Calculated properties

Within r2SCAN+rVV10, a shorted capacitor of tetragonal (P4mm) BaTiO3 (001) between Ag(001) electrodes (16 cation planes thick, ending in TiO2 below and BaO above, fcc Ag strained to fit the film, abrupt single-domain model, polarized toward the top interface) (remark: not checked against measurements; carriers spilled into the film in r2SCAN+rVV10, so barriers and fields reflect a pinned band edge, not the interface) is found to have a normal component of the zero-field polarisation for the structure at the film's mid-thickness of 34.0 μC/cm2 and a displacement field D in the middle of the film of 34.0 μC/cm2.
Within DFT (LDA), ZrO₂:Ba (Pca2₁, 3.12% cation-site substitution, 1.56% of O sites vacant for charge balance) (film orientation (111), biaxial strain -3%, alloy model: one Zr₃₁BaO₆₃ SQS, domain state: single, tensor axes: 1 = long axis, 3 = P direction from the fluorite reference) (remark: not checked against measurements) is found to have an elastic stiffness constant C44 of 87 GPa, an elastic stiffness constant C55 of 98 GPa and an elastic stiffness constant C66 of 125 GPa.
the gas-phase dissociation SiH3(iPr) → SiH3 + iPr was studied in r2SCAN-D4//ωB97X-D3(BJ) (remark: not checked against measurements), where its ΔE_diss(0 K) equals 3.05 eV.
a short-circuited metal-ferroelectric-metal capacitor of P4mm BaTiO₃(001) with SrO-terminated SrVO₃(001) as the metal (17 cation planes thick, ending in TiO2, cubic perovskite SrVO3 strained to fit the film, abrupt single-domain model, planes counted from the interface that the polarization points away from) was studied in r2SCAN+rVV10 (remark: not checked against measurements), where its layer-resolved out-of-plane cation–anion polar shift (cation layer 13) equals 0.10 Å, its layer-resolved out-of-plane cation–anion polar shift (cation layer 14) equals 0.08 Å, its layer-resolved out-of-plane cation–anion polar shift (cation layer 15) equals 0.09 Å, its layer-resolved out-of-plane cation–anion polar shift (cation layer 16) equals 0.08 Å and its layer-resolved out-of-plane cation–anion polar shift (cation layer 17) equals 0.04 Å.
gaseous Sc(OAc)3 was studied in PBE0-D3(BJ), where its distance from the central Sc to the ligand O atom equals 2.123 Å, its intrinsic atomic orbital charge on the central Sc equals 1.55 e and its q(Sc) of the central atom from Bader analysis equals 2.18 e.
Al on Si's site next to interstitial C in diamond cubic Si [Fd-3m] (charge -1, Cs symmetry, local vibrational mode: the 2nd highest of 3) was studied in HSE06 at r2SCAN's lattice, where its harmonic mode frequency ω (64-site supercell, Brillouin zone sampled at one point) equals 784 1/cm.
Mo(C₆H₆)(CO)₃(g) + 6 HCOOH(g) → Mo(s) + 15 CO(g) + 9 H₂(g) was studied in optB88-vdW//rev-vdW-DF2 (remark: this method missed its lab check, putting depositions too far uphill), where its ΔE_elec of reaction equals 16.14 eV, its reaction free energy at 200 °C with each gas at 1 bar equals 2.14 eV, its reaction free energy at 300 °C with each gas at 1 bar equals -0.25 eV and its reaction free energy at 400 °C with each gas at 1 bar equals -2.64 eV.
The etch step *TiF2 + HCl(g) → *TiF2-Cl + H (on 1 F) (HCl splitting its H-Cl bond) on fluorinated anatase TiO2(101), with 5.2 terminal F and 5.2 bridging F per nm² (1.16 nm² cell) was studied in r2SCAN+rVV10 (remark: charges from the smooth valence density), where its sum of the Bader charges of the atoms from the gas phase at the TS equals 0.06 e.
A Si atom (in SiH2; bonded to 2 H, and to 2 Si and Ni of the surface) of reacted SiH3 (split into SiH2 (on Ni and Si) and H (on Si)) on clean NiSi(010) surface (indexed in Pnma with b as the shortest axis) (adsorption density 0.89 nm⁻²) was studied in PBEsol ΔSCF on r2SCAN+rVV10 geometries (remark: not checked against measurements; the thin slab distorts; the surface is metastable, as it has a lower form; other products may be lower), where its Si 2p3/2 chemical shift from silicon bonded to 4 H in the free SiH₄ molecule, vacuum-referenced by adding the adsorbate-free surface's work function equals -2.81 eV.
Within r2SCAN on HSE06 geometries, the oxygen-oxygen pair (Oᵢ–Oᵢ) in α-quartz SiO₂ [P3₂21] (charge +1, spin 1/2, about C2 symmetry, nucleus: O with 1 O at 1.16 Å, part of the defect and with the most spin, mean of 2 alike) is found to have a ¹⁷O CQ of 8.61 MHz and a local spin population from Voronoi analysis of 0.510 electrons.
Within RPBE on rescaled r2SCAN geometries, the bound N–vacancy pair, with the vacancy on the Sc site, in cubic Al₃Sc [Pm-3m] (N coordination: 4 Al + 1 Sc, incl. E_f of the Sc vacancy, μ_N from N₂(g), μ_Sc from elemental Sc) (remark: not checked against measurements) is found to have a heat of solution without zero-point correction of 1.83 eV and a ΔE_sol (with r2SCAN ZPE correction) of 1.84 eV.
the second transition state of Si-N bond rupture in the wet etching of SiCN by aqueous OH⁻ (cluster model Si(NH₂)₃-N(CH₃)₂) (3 further explicit waters, etchant at 1 mol/L, associative path; at this point: H transfer) was studied in ωB97M-V/SMD//B3LYP-D4, where its Wiberg bond index (WBI) for the Si-N bond to the departing group equals 0.47, its IAO charge on the central Si atom equals 1.69 e and its IAO charge q(N) of the leaving atom equals -0.59 e.
Within PBE0-D3(BJ), gaseous Co(MeCp)(cod) (cod: 1,5-cyclooctadiene) is found to have a dipole moment of 0.40 D, an ε_HOMO of -5.42 eV, a calculated H-L gap of 5.16 eV, an E_ZPE of 777.5 kJ/mol, a S°_298 of 473 J/(mol K) and a harmonic IR peak position of the most intense band of 3004 1/cm.
Within LAK on r2SCAN geometries, a Ga atom (neighbours O at 1.85, 1.85, 1.87 and 1.88 Å; nearest metal In at 3.06 Å; 3.54 Å from the defect) at an O vacancy holding one H (charge 0; as H on metal; the missing O was bonded to 2 In and 1 Ga; nearest metals Ga at 1.7 Å, In at 2.7 Å, Zn at 3.3 Å, Ga at 3.3 Å and In at 3.4 Å) in a-InGaZnO₄ at a low density of 4.75 g/cm³ (remark: a learned potential made the glass) is found to have a s contribution to the local spin moment in the PAW sphere of 0.004 electrons, an on-site p spin magnetisation within the PAW radius of 0.000 electrons and a d-orbital spin population in the atom's PAW sphere of 0.002 electrons.
an isolated pair of neutral Sr and Hg atoms (lowest electronic state found, classical scattering by the repulsive part of the potential, Hg striking Sr at rest, by laboratory energy) was studied in scalar-relativistic r2SCAN (remark: not checked against measurements), where its nuclear stopping cross section at 329 eV equals 755 eV Å², its nuclear stopping cross section at 987 eV equals 1440 eV Å², its nuclear stopping cross section at 3289 eV equals 2770 eV Å² and its nuclear stopping cross section at 9868 eV equals 4560 eV Å².
Within PBEsol ΔSCF on r2SCAN geometries, the chlorine-silicon pair (Cl(O)–Si(Al)) in α-Al₂O₃ (charge 0, atom: Si with 3 O at 1.71 to 1.74 Å, part of the defect) (remark: such values missed their lab check; the frozen core may make Si's shifts 10 to 20% too large) is found to have a Si 2p binding energy minus that of silicon substituting for aluminum in charge state +1 of -2.85 eV.
Within ωB97M-V//ωB97X-D3(BJ), the gas-phase dissociation SiH3(iPr-amd)⁺ (rearranged) → SiH2(iPr-amd) + H⁺ (iPr-amd: N,N'-diisopropylacetamidinato) (remark: not checked against measurements) is found to have a 0 K dissociation energy of 10.04 eV.
Within PBE0-D3(BJ)//ωB97X-D3(BJ), gaseous GeHEt3 (name: triethylgermane) (remark: not checked against measurements) is found to have a VIE of 9.27 eV and an adiabatic ionization energy of 8.45 eV.
An arsenic-for-oxygen substitution in cubic Cu₂O [Pn-3m] was studied in DFT (r2SCAN), where its nearest-neighbor As-Cu distance (charge state 0) equals 2.23 Å, its As off-site displacement, q = 0 equals 1.15 Å, its nearest-neighbor As-Cu distance (charge state -1) equals 2.20 Å and its As off-site displacement, q = -1 equals 0.38 Å.
a polar o-phase (Pca21) HfO₂ (011) film with 8 layers of metal ions and vacuum on both sides (pristine surfaces, polar along [001], lateral lattice parameters relaxed, initial cell areas, faces identified by the initial polarization) was studied in r2SCAN+rVV10 (remark: not checked against measurements; the film left that phase as it relaxed, and what it became depends on the search), where its lower principal in-plane strain from the bulk's lattice (positive if tensile) equals -5.51 %, its higher principal in-plane strain from the bulk's lattice (positive if tensile) equals 2.85 % and its energy gained by relaxing the in-plane lattice equals 108.6 meV per cation.
Within B2GP-PLYP-D3(BJ)//ωB97X-D3(BJ), the gas-phase dissociative electron attachment e⁻ + Al(vinyl)Cl → Al(vinyl)⁻ + Cl (remark: not checked against measurements) is found to have an Eth (thermochemical, 0 K) of 3.51 eV.
Within harmonic transition-state theory on rev-vdW-DF2, the dissociation of Ru(CH₃C(CH₂)C(CH₂)CH₂)* into Ru* and CH₃C(CH₂)C(CH₂)CH₂* on Al-terminated RuAl(100) (remark: this method missed its lab check on barriers; DFT didn't follow the whole path) is found to have a log10 of the forward rate coefficient in s⁻¹ at 200 °C of -1.9, a log10 of the forward rate coefficient in s⁻¹ at 300 °C of 0.9, a log10 of the forward rate coefficient in s⁻¹ at 400 °C of 2.8 and a log10 kb (s⁻¹ per site, unit coverages) at 300 °C of 6.3.
Within B2GP-PLYP-D3(BJ)//ωB97X-D3(BJ), the gas-phase ion-pair formation e⁻ + NHMe → CH3⁺ + NH⁻ + e⁻ (parent molecule: methylaminyl radical) (remark: not checked against measurements) is found to have an Eth (thermochemical, 0 K) of 12.76 eV.
A cobalt-for-gallium substitution in zinc-blende GaAs (defect density 1e20 cm-3, -1 charge state, 3 unpaired spins, electron-phonon scattering not included) was studied in PBEsol (partly with r2SCAN force constants) + T-matrix and Boltzmann transport (remark: the same calculation in r2SCAN missed its lab check on dopants that give free carriers; the defect's scattering is probably a little low; leaves out scattering by the defect's spin or reorientation; the change in the bonds probably reaches beyond the atoms calculated), where its lattice thermal conductivity κL at 300 K including only the force-constant perturbation of the defect equals 32.4 W m⁻¹ K⁻¹.
Within DFT (r2SCAN), an O vacancy near the interface of amorphous Al₂O₃ on the (001) surface of bixbyite In₂O₃ (4.7 Å into the bixbyite In2O3 from interface 1, total charge +2, reaction: H in the O vacancy + H on a nearby anion → the vacancy + H2) (remark: one path at one site in one model; the H2 is bound to the site; not checked against measurements) is found to have an activation barrier in the forward direction of 0.85 eV.
gaseous IrCp(CO) (name: carbonyl(cyclopentadienyl)iridium) was studied in r2SCAN-D4//ωB97X-D3(BJ) (remark: the singlet is spin-contaminated, so the true gap may differ much; a ground state's spin is unsure), where its S–T gap E_singlet − E_triplet (without ZPVE) equals 0.10 eV.
an extra Sb atom in amorphous Si3N4 (charge +2, Fermi level at mid-gap, mean over cells' lowest sites) was studied in DD-PBE0 on r2SCAN geometries (remark: not checked against measurements; a learned potential made the glass; the guest binds to a flaw of the glass in some cells), where its E_sol vs. isolated Sb atom equals 1.45 eV.
the reaction Ru(EtCp)2* + H* → Ru(EtCp)* + EtCpH* on Ru(0001) precovered with 10.1 H per nm² (1.59 nm² cell, EtCpH: 1-ethylcyclopentadiene) was studied in optB88-vdW//rev-vdW-DF2 (remark: the same calculation in rev-vdW-DF2 missed its lab check on clean surfaces' barriers; the search may have missed a lower arrangement of the layer; the path may rise further; only an estimate, as no saddle converged), where its activation barrier with respect to the separately adsorbed reactants equals 1.05 eV.
the Co(0001) surface reaction Cp + O → cyclo[CCHCHCHCH] + OH (all species adsorbed) was studied in r2SCAN+rVV10//rev-vdW-DF2 (remark: not checked against measurements), where its reaction energy with each species adsorbed separately equals 0.81 eV.
An In atom (bonded to 6 O; to 5 O without the defect; 3.95 Å from the defect) at interstitial H (charge -1; as a hydroxyl; nearest metals Zn at 2.6 Å, Ga at 2.6 Å, In at 2.8 Å, Ga at 2.9 Å and Zn at 3.3 Å) in amorphous In-Ga-Zn oxide (In:Ga:Zn = 3:2:1) was studied in DFT (r2SCAN) (remark: not checked against measurements; a learned potential made the glass; metals trap two of the electrons, and in HSE06 such forms are almost never as stable as charge +1; includes a lasting rearrangement of the glass; without the cell's charged background, about 0.2 eV higher per unit of positive charge; with the core hole its sign may differ), where its In 1s binding energy shift in the initial-state approximation, relative to the In mean in the pristine film equals -0.08 eV and its In 1s binding energy shift in the initial-state approximation, relative to the same atom without the defect equals -0.05 eV.
Ir migration by the vacancy mechanism in IrO2 [P42/mnm] (self-diffusion, rich limits set by the pure elements or spontaneous vacancies, ignoring other compounds) was studied in DFT (r2SCAN) (remark: this method missed its lab check; a lower path may be missing; diffusion in real samples may be far faster), where its Q with thermal equilibrium vacancies (Ir-rich limit) equals 8.78 eV and its Q with thermal equilibrium vacancies (O-rich limit) equals 5.92 eV.
atomic W adsorbed on Si-terminated tetragonal WSi2(112) was studied in r2SCAN+rVV10//rev-vdW-DF2 (remark: the same calculation in rev-vdW-DF2 missed its lab check), where its formation energy referenced to solid W equals 1.53 eV.